HSE06 hybrid DFT predicts that a neutral F interstitial defect (F_i) in ordered CsBr0.6I0.4 (C2/m) (30 atoms/cell) has a total magnetic moment per cell of 1 μ_B and a maximum site-projected spin moment of 0.217 μ_B.
DFT (PBEsol) predicts that neutral interstitial Ac (Ac_i) in Ac4 Cl5 Co1 (C2/m) (30 atoms/cell) (remark: doubtful) has a total magnetic moment per cell of 0.681 μ_B.
DFT-LDA gives Ge-site Cu (Cu_Ge) in germanium(IV) sulfide (P42/nmc) (1/8 substitution) (remark: doubtful) a total magnetic moment per cell of 0.000 μ_B and a maximum site-projected spin moment of 0.000 μ_B.
r2SCAN+rVV10 gives Fe substituting for Co (7-fold site) in Ta4Co5Sb5 (I-4) (1 in 10) a total magnetic moment per cell of 1 μ_B and a maximum site-projected spin moment of 1.268 μ_B.
DFT-LDA predicts that a neutral vacancy on the Cd sublattice (V_Cd) (site 2 of 2) in ordered Cd0.5Zn0.5S (Cm) (32 atoms/cell) (remark: doubtful: the moment doesn't fit the electron count, so bands are partly filled on this k-mesh) has a total magnetic moment per cell of 0.961 μ_B and a maximum site-projected spin moment of 0.216 μ_B.
DFT-LDA predicts that Te-site Sb (Sb_Te) (site 3 of 7) in Hg1 Se1 Te7 Zn7 (Pm) (1/14 substitution) (remark: doubtful) has a total magnetic moment per cell of 0.300 μ_B and a maximum site-projected spin moment of 0.088 μ_B.
r2SCAN meta-GGA gives a neutral vacancy on the P sublattice (V_P) in Cu2 F2 H3 K1 O8 P2 (C2/m) (36 atoms/cell) a total magnetic moment per cell of 7 μ_B and a maximum site-projected spin moment of 0.976 μ_B.
N12 predicts that neutral I on the Tl site (I_Tl) in I4 Mo1 O1 Tl1 (P1) (28 atoms/cell) (remark: not the ground state) has a total magnetic moment per cell of 1.932 μ_B and a maximum site-projected spin moment of 0.596 μ_B.
DFT-LDA gives a neutral vacancy on the Cl sublattice (V_Cl) in PbFCl-type CaFCl ((001)-oriented, in-plane biaxial strain of +1.2%, supercell size 24 atoms) (remark: doubtful: the run may have ended in a false, metastable or unconverged electronic or spin state) a total magnetic moment per cell of 0.000 μ_B and a maximum site-projected spin moment of 0.000 μ_B.
DFT (PBEsol) gives a neutral vacancy on the F sublattice (v_F) in F6 Mn1 Rb2 V1 (Fm-3m) (30 atoms/cell) a total magnetic moment per cell of 5 μ_B and a maximum site-projected spin moment of 4.060 μ_B.
BEEF-vdW predicts that Zn substituting for Cu (site 2 of 3) in Co2NiCu3Al6 (Cm) (1 in 9) (remark: doubtful) has a total magnetic moment per cell of 1.123 μ_B.
TASK predicts that Y-site Zr (Zr_Y) in K1 S4 Si1 Y1 (P21) (1/4 substitution) has a total magnetic moment per cell of 1 μ_B and a maximum site-projected spin moment of 0.682 μ_B.
HLE17 gives a neutral vacancy on the O sublattice (v_O) (site 1 of 5) in Ni2 O7 P1 V1 (Cm) (33 atoms/cell) (remark: doubtful: the moment doesn't fit the electron count, so bands are partly filled on this k-mesh) a total magnetic moment per cell of 11.4 μ_B and a maximum site-projected spin moment of 1.616 μ_B.
r2SCAN+rVV10 gives Li-site Co (Co_Li) in Ca1 Ga1 Li1 N2 (P21/c) (25% Co-doped) a total magnetic moment per cell of 2 μ_B and a maximum site-projected spin moment of 1.750 μ_B.
DFT (PBEsol) gives Ge-site Ir (Ir_Ge) in quartz-type germania (1/9 substitution) a total magnetic moment per cell of 1 μ_B and a maximum site-projected spin moment of 0.438 μ_B.
DFT-LDA predicts that W-site Mn (Mn_W) in 2H-tungsten disulphide (P63/mmc) (1/8 substitution) has a total magnetic moment per cell of 1 μ_B and a maximum site-projected spin moment of 1.030 μ_B.
optB86b-vdW gives neutral interstitial H (H_i) in antarcticite (CaH12O6Cl2) (42 atoms/cell) (remark: doubtful: the cell's symmetry or starting geometry may have kept it from a lower structure) a total magnetic moment per cell of 0.324 μ_B and a maximum site-projected spin moment of 0.007 μ_B.
r2SCAN meta-GGA gives Ta-site Cu (Cu_Ta) in M-yttrium tantalate (C2/c) (12.5% Cu-doped) a total magnetic moment per cell of 2 μ_B and a maximum site-projected spin moment of 0.656 μ_B.
TM gives In-site Nb (Nb_In) (site 2 of 2) in gamma-indium monoselenide (R3m) (1/14 substitution) a total magnetic moment per cell of 2 μ_B and a maximum site-projected spin moment of 1.282 μ_B.
r2SCAN meta-GGA predicts that Na-site Pb (Pb_Na) in Cl6 Mn1 Na1 Tl2 (I4/m) (1/5 substitution) has a total magnetic moment per cell of 21 μ_B and a maximum site-projected spin moment of 3.971 μ_B.
DFT (PBEsol) predicts that Co-site Ru (Ru_Co) (next to 2 Co and 10 Cu) in Co2 Cu5 Pt1 (Cmmm) (1/8 substitution) (remark: doubtful) has a total magnetic moment per cell of 13.31 μ_B.
r2SCAN+D3(BJ) predicts that a neutral H interstitial in RbH4VO2F4 (C2/c) (24-atom cell) has a total magnetic moment per cell of 5 μ_B and a maximum site-projected spin moment of 2.153 μ_B.
revTPSS predicts that S substituting for Cl in NaCl (Immm) (under +0.75% of biaxial strain in the (110) plane, 1 in 16) has a total magnetic moment per cell of 1 μ_B and a maximum site-projected spin moment of 0.487 μ_B.
DFT-LDA predicts that In-site Pb (Pb_In) (site 4 of 4) in In2 O5 Si1 (P-1) (1/8 substitution) (remark: doubtful) has a total magnetic moment per cell of 0.332 μ_B and a maximum site-projected spin moment of 0.082 μ_B.